Calculated properties

formula; case; functional; remark; result
amorphous indium gallium zinc oxide with an atomic ratio of In:Ga:Zn = 1:1:4; H on metal at an O vacancy holding two H (charge 0); LAK on r²SCAN geometries; "such values missed their lab check, which had only other elements; a learned potential made the glass; some sites include a lasting rearrangement of the glass"; "size of the quadrupole coupling C_Q of ²H (mean over 12 sites) 0.062 MHz; size of the quadrupole coupling C_Q of ²H (lowest of 12 sites) 0.045 MHz; size of the quadrupole coupling C_Q of ²H (highest of 12 sites) 0.092 MHz; scatter (1σ) of the size of the quadrupole coupling C_Q of ²H (over 12 sites) 0.013 MHz"
amorphous indium gallium zinc oxide with an atomic ratio of In:Ga:Zn = 4:1:1; "hydroxyl's H at interstitial H (charge -1; with two electrons trapped on metals)"; HSE06 on r²SCAN geometries; "such values missed their lab check, which had only other elements; a learned potential made the glass; some sites may ionize in a larger cell; some sites aren't minima in HSE06; most sites include a lasting rearrangement of the glass; most sites are probably less stable than at charge +1"; "size of the quadrupole coupling C_Q of ²H (mean over 30 sites) 0.244 MHz; size of the quadrupole coupling C_Q of ²H (lowest of 30 sites) 0.139 MHz; size of the quadrupole coupling C_Q of ²H (highest of 30 sites) 0.300 MHz; scatter (1σ) of the size of the quadrupole coupling C_Q of ²H (over 30 sites) 0.048 MHz; size of the quadrupole coupling C_Q of ²H (mean over the 7 sites where its O is bonded to 2 In) 0.224 MHz; size of the quadrupole coupling C_Q of ²H (mean over the 7 sites where its O is bonded to 2 In and 1 Zn) 0.244 MHz"